Calculated properties

Formula & Symmetry & Method & Remark & Theoretical density [g/cm3] & observed \\
\hline
tetragonal BaRh₂Bi₂ & I4/mmm & r2SCAN+rVV10 & - & 9.68 & - \\
monoclinic Bi₅FeTi₃O₁₅ & Cm & r2SCAN+U & - & 7.80 & - \\
Ge2Nb2O7 & P21 & r2SCAN & - & 4.88 & - \\
monoclinic C₁₄H₁₁CsO₄ & C2/c & r2SCAN+rVV10 & - & 1.90 & - \\
monoclinic Sr₃IrAu & C2/m & r2SCAN & - & 6.49 & - \\
tetragonal Sr₂Ni₃PtSn₄ & P4̄m2 & r2SCAN & - & 7.96 & - \\
monoclinic In₆Ga₂Sn & C2/m & r2SCAN & elastically unstable & 6.93 & - \\
orthorhombic CaTa₂N₄ & Cmcm & r2SCAN & - & 9.14 & - \\
trigonal Ba₇Nb₄MoO₂₀ & P3m1 & r2SCAN & - & 5.84 & - \\
AgHgPO4 & Fdd2 & r2SCAN & - & 6.99 & - \\
hexagonal Sc₆IrSn₂ & P6̄2m & r2SCAN & - & 5.72 & - \\
high-temperature Ru₂Ge₃ & - & r2SCAN & - & 9.14 & Ru2Ge3 (orthorhombic, Pbcn): density 9.23 g/cm³ \\
hexagonal BaIn₆Bi₄ & P6̄m2 & r2SCAN+rVV10 & elastically unstable & 7.78 & - \\
AgInS2 & R-3m & r2SCAN & - & 4.96 & AgInS2 (chalcopyrite, I-42d): density 5 g/cm³ (X-ray) \\
Ba2GeTe2F2 & P-4m2 & r2SCAN+rVV10 & elastically unstable & 5.28 & - \\
monoclinic C₁₀H₅Cl₄NS₂ & P2₁ & r2SCAN+rVV10 & - & 1.81 & - \\